La5Ru3Ge2 (lanthanum ruthenium germanide) in I213, No. 199; r2SCAN; D(EF): 0.97 per eV per atom
InSn5 intermetallic in P-1, No. 2; r2SCAN; D(EF): 0.44 per eV per atom
Ti6In2H (titanium indium hydride) in Fm-3m, No. 225; r2SCAN; D(EF): 0.75 per eV per atom
C14 Laves phase Mg2Cu3Si; r2SCAN; D(EF): 0.21 per eV per atom
VAg2Au8 intermetallic in P-1, No. 2; r2SCAN; D(EF): 0.33 per eV per atom
BaPd2As (barium palladium arsenide) in I41/amd, No. 141; r²SCAN+rVV10; D(EF): 0.29 per eV per atom
Zr3NiIr2Zn3 intermetallic in P-62m, No. 189; r2SCAN; D(EF): 0.66 per eV per atom
La4ZrAs5 (lanthanum zirconium arsenide) in I4, No. 79; r²SCAN+rVV10; D(EF): 0.24 per eV per atom
Ca2BiIrO6 (calcium bismuth iridium oxide) in P21/c, No. 14; r2SCAN; D(EF): 0.30 per eV per atom
Ir6Zn5Ga in Immm; r2SCAN; D(EF): 0.47 per eV per atom
SrPdZn intermetallic in P-6m2, No. 187; r2SCAN; D(EF): 0.39 per eV per atom
Pd8InSe2 (palladium indium selenide) in Cm, No. 8; r2SCAN; D(EF): 0.44 per eV per atom
GeP in P-3m1; r²SCAN+rVV10; D(EF): 0.025 per eV per atom
Pd2RhTe6 (palladium rhodium telluride) in C2/m, No. 12; r²SCAN+rVV10; D(EF): 0.32 per eV per atom
BaMgAg3 intermetallic in P63/mmc, No. 194; r2SCAN; D(EF): 0.44 per eV per atom
Y3Ag in Immm; r2SCAN; D(EF): 1.19 per eV per atom
CaCoIn4 intermetallic in Cmcm, No. 63; r2SCAN; D(EF): 0.44 per eV per atom
BaPd4Au8 intermetallic in I4/mmm, No. 139; r2SCAN; D(EF): 0.35 per eV per atom
MnCoP6 in C2/m; r2SCAN; D(EF): 0.30 per eV per atom
TaV4Al3 intermetallic in Pmmm, No. 47; r2SCAN; D(EF): 0.52 per eV per atom
Sc2ZnAl3 intermetallic in Fmmm, No. 69; r2SCAN; D(EF): 0.43 per eV per atom
Sr2Cu3Au intermetallic in Fmmm, No. 69; r2SCAN; D(EF): 0.33 per eV per atom
RhCu intermetallic in P4/nmm, No. 129; r2SCAN; D(EF): 0.88 per eV per atom
HfFe4Al8 intermetallic in I4/mmm, No. 139; r2SCAN; D(EF): 0.41 per eV per atom
Zn2In intermetallic in P63/mmc, No. 194; r2SCAN; D(EF): 0.32 per eV per atom
Y6Si2BiTe3 in C2/m, No. 12; r²SCAN+rVV10; D(EF): 0.21 per eV per atom
Na4UTe5 in I4/m; r²SCAN+rVV10; D(EF): 0.46 per eV per atom
CrRuAs (chromium ruthenium arsenide) in Pnma, No. 62; r2SCAN; D(EF): 0.033 per eV per atom
Y2PdSn6 intermetallic in Cmmm, No. 65; r2SCAN; D(EF): 0.31 per eV per atom
SrZn6Ga4 in P-6m2; r2SCAN; D(EF): 0.22 per eV per atom
La2Ce2H9 in I4/mmm; r2SCAN; D(EF): 0.22 per eV per atom
LaPd2Si (lanthanum palladium silicide) in Pnma, No. 62; r2SCAN; D(EF): 0.39 per eV per atom